rutile TiO2 (space group P42/mnm), interstitial Ar / DD-RSH-CAM (remark: the guest may have taken a host atom's site) / dNN(Ar–Ti) at q = +2 2.42 angstrom